Computed values

CaNi2GeSi [P4/nmm, No. 129] | HISS | theoretical band gap 0.00 eV